{"formula": "low-cristobalite SiO₂(101) (single-silanol coverage: 4.9 nm⁻²)", "case": "band of the torsion of OH bonded to Si (mixed with the C-O stretch of O bonded to Al and C; the lower in wavenumber of 2 such; one mode per cell) at the reacting site after the step O-SiMe3* + AlMe2(OiPr) → O-AlMe(OiPr)* + SiMe4 (earlier: SiMe3(NMe2) binds at O-H and loses NMe2 as HNMe2), 1.6 nm² surface cell", "xc": "r²SCAN+rVV10", "remark": "not checked against measurements; the product may have lower forms", "surface-normal component of the infrared intensity per cell [km/mol]": 0.1}
{"formula": "OH-terminated amorphous InGaZnO₄ (6.9 OH nm⁻²)", "case": "band of the symmetric Si-O stretch of O bonded to Ga and Si (mixed with the bend of OH bonded to Ga and In; Ga-O stretch of O bonded to Ga and Si; one mode per cell) at the reacting site after the step O-H* + O-SiH3* → (O)2SiH2* + H2 (earlier: SiH3(NiPr2) binds at O-H and loses NiPr2 as HNiPr2), 1.2 nm² surface cell", "xc": "rev-vdW-DF2", "remark": "not checked against measurements; one small patch, and a learned potential made the glass; the product may have lower forms", "surface-normal component of the infrared intensity per cell [km/mol]": 94}
{"formula": "Si₀.₇₅Ge₀.₂₅(001)-2×1 (clean)", "case": "band of the bend of SiH bonded to Ge and two Si (2 modes per cell) at the reacting site after the step Si2H6(g) → Si2H5* + H* (at the two atoms of one dimer (bare Si and bare Si)), 2.4 nm² surface cell", "xc": "PBEsol", "remark": "not checked against measurements; the product may have lower forms", "surface-normal component of the infrared intensity per cell [km/mol]": 0.1}
{"formula": "4H-SiC(0001), with one H on each top Si atom", "case": "band of the torsion of CH3 bonded to N (mixed with the skeletal bend at Hf bonded to three N and Si; rock of CH3 bonded to N; 4 modes per cell) at the reacting site after the step Si-H* + Hf(NMe2)4 → Si-Hf(NMe2)3* + HNMe2, 1.0 nm² cell", "xc": "PBEsol", "remark": "not checked against measurements; the product may have lower forms; rough, from few k-points", "absolute IR intensity A per cell (E ∥ surface, both directions summed) [km/mol]": 22}